According to PBE, In₂AlPAs₂ [Cm] has an a-axis lattice constant of 13.92 Å, a lattice parameter b of 4.210 Å, a unit-cell edge length c of 5.957 Å, a ρ of 4.597 g/cm3, an avg. NN distance rNN of 2.486 Å and a conventional unit-cell parameter β of 115.2 °.

At the LDA level, TaWN₂ [P4/mmm] (remark: doubtful) shows an average Fermi velocity of 6.484 10⁵ m/s.

At the PBE+D3(BJ) level, SbGaSe₂Te [Cm] (under biaxial strain of +2% in the (100) plane) shows an a-axis lattice constant of 18.23 Å, a lattice parameter b of 4.022 Å, a unit-cell edge length c of 7.043 Å, a ρ of 6.176 g/cm3, an avg. NN distance rNN of 2.720 Å and a minimum distance from Sb to its nearest neighbors of 2.760 Å.

According to r2SCAN, Mn3PtO [P-4m2] (-0.8% uniaxial strain along [110]) has a net magnetization of 0.0 μ_B/atom.